Calculated properties

- Si(111), with one H on each top Si atom, reaction Si-H* + HfCl4 → Si-HfCl3* + HCl (ligand exchange on a hydrogen-ended surface), 1.15 nm² cell: transition-state theory on RPBE//r²SCAN+rVV10 (remark: not checked against measurements) log10 of the rate of crossing the barrier in s⁻¹ (from the gas at 1 Torr, per free site, 100 °C) -34.1, log10 of the rate of crossing the barrier in s⁻¹ (from the gas at 1 Torr, per free site, 200 °C) -26.6, log10 of the rate of crossing the barrier in s⁻¹ (from the gas at 1 Torr, per free site, 300 °C) -21.7, log10 of the rate of crossing the barrier in s⁻¹ (from the gas at 1 Torr, per free site, 400 °C) -18.2
- monoclinic (P21/c) HfO2 with Ca on 3.12% of the cation sites and compensating vacancies on 1.56% of the O sites, clamped to the polar phase's (001) plane at -1% biaxial strain, in its own lowest orientation, one quasi-random Hf31CaO63 cell: DFT (PBEsol) (remark: not checked against measurements) mean static permittivity (at fixed strain) 17.5, static permittivity normal to the film (at fixed strain, with its long axis along the film's normal and its twofold axis in the film's plane) 15.0, mean optical permittivity 4.92, lowest principal static permittivity (at fixed strain) 14.7, middle principal static permittivity (at fixed strain) 18.7, highest principal static permittivity (at fixed strain) 19.3
- oxidation of the Ga–As bond in GaAs (modeled as the cluster Ga(OH)<sub>2</sub>(H<sub>2</sub>O)-AsH<sub>2</sub>) by H<sub>2</sub>O<sub>2</sub> together with H<sub>3</sub>O⁺ in water, microsolvated by 3 additional waters, 1 M etchant with its components preassociated, oxidation via a stepwise route: ωB97M-V/C-PCM//B3LYP-D4 (remark: this method missed its lab check; in ωB97M-V/SMD it lies below a neighboring minimum, so is no barrier from that side; includes the metal's uptake of water; the metal may hold too few waters) Gibbs energy of the second transition state relative to the separated reactants (2 H transfers, 25 °C) -254.2 kJ/mol
- interstitial hydrogen in amorphous indium zinc oxide (In:Zn = 2:1), 168-atom model no. 2, E<sub>F</sub> = E<sub>CBM</sub>, chemical potential from ½H<sub>2</sub>: HSE06 (relaxed in HSE06) (remark: a learned potential made the glass; not checked against measurements; includes a lasting rearrangement of the glass) formation energy at the most stable site (charge -1, as a hydroxyl beside two trapped electrons) 0.14 eV
- o-ZrO<sub>2</sub>(011) surface (polar Pca21 phase), polar axis c, with water at a chemical potential of -1.5 eV from a free molecule's energy at 0 K, lowest termination found, mean of both sides, with H⁺ taken off on the polarization's positive face and H⁺ added on its negative one: r²SCAN+rVV10 (remark: not checked against measurements) water coverage 2.6 H2O per nm²
- interstitial hydrogen near the interface of a pseudomorphic Si<sub>0.5</sub>Ge<sub>0.5</sub> layer on Si(001), distance from interface 1 1.4 Å into Si<sub>0.5</sub>Ge<sub>0.5</sub>, charge +1 structure bonded to 1 Ge + 1 Si, charge -1 structure bonded to 1 Si: TASK (remark: one site in one model; its depth differs with its charge; the same calculation in HSE06 missed its lab check) transition level above valence band of Si0.5Ge0.5 (+1/-1) 0.11 eV
- (2×1)-reconstructed Si<sub>0.5</sub>Ge<sub>0.5</sub>(100) surface with each dimer atom terminated by one hydrogen atom, etch step (*Ge)(*GeH)(*Si)SiF + HF(g) → (*Ge)(*GeH)SiF2 + *SiH (HF breaking the Si-Si back bond), initial d(Si–F) = 1.61 Å, d(Si–Si) = 2.36 Å, d(Si–Ge) = 2.40 and 2.46 Å at the reacting Si, 2.36 Å bond cleaved, 1.22 nm² supercell: transition-state theory on RPBE//r²SCAN+rVV10 (remark: r2SCAN+rVV10 missed its lab check on barriers; one random arrangement of the alloy) log10 of the rate of crossing the barrier in s⁻¹ (from the gas at 1 Torr, per free site, 25 °C) -21.3, log10 of the rate of crossing the barrier in s⁻¹ (from the gas at 1 Torr, per free site, 250 °C) -10.8, log10 of the rate of crossing the barrier in s⁻¹ (from the gas at 1 Torr, per free site, 600 °C) -5.2
- uncovered (0001) face of ruthenium, C atom (bonded to 2 F and C, and to Ru of the surface; C-F 1.35 to 1.48 Å, C-C 1.50 Å, C-surface Ru 2.10 Å) of intact adsorbed hexafluorobutadiene, adsorbate coverage of 0.99 per nm²: r²SCAN on r²SCAN+rVV10 geometries Bader charge of C (ground state) 0.88 e, Bader charge of C (with the core hole, counting its charge) 0.12 e, adsorbate's gain of Bader electrons with the core hole (which overstates the charge transfer) 0.89